Task: estimate the LAK ΔSCF on r²SCAN geometries result for a Zn atom (neighbours O at 1.97, 2.09, 2.13 and 2.16 Å; H at 1.65 Å; nearest metal Zn at 3.03 Å; 1.65 Å from the defect) at an O vacancy holding one H (charge +1; as H on metal; the missing O was bonded to 2 Ga and 1 Zn; nearest metals Zn at 2.2 Å, Ga at 2.2 Å, Ga at 2.4 Å, Zn at 2.8 Å and Ga at 3.2 Å) in InGaZnO4 in the amorphous phase (remark: not checked against measurements; a learned potential made the glass; without the cell's charged background, about 0.2 eV higher per unit of positive charge).
Answer: Zn 2p XPS binding energy shift vs. the mean over Zn atoms in the defect-free film -0.09 eV